DFT results

Compound & Case & Functional & Remark & Quadrupole coupling C_Q of ⁶⁷Zn [MHz] \\
\hline
InGaZnO$_{4}$ in a low-density amorphous state at 4.75 g/cm³ & Zn atom (bonded to 4 O; 3.85 Å from the defect) at an O vacancy holding one H (charge -1; as H on metal; the missing O was bonded to 2 In and 1 Ga; nearest metals Ga at 1.6 Å, In at 2.3 Å, Ga at 3.3 Å, In at 3.6 Å and In at 3.7 Å) & LAK on r2SCAN geometries & such values missed their lab check; a learned potential made the glass; metals trap two of the electrons, and in HSE06 such forms are almost never as stable as charge +1 & -16.1 \\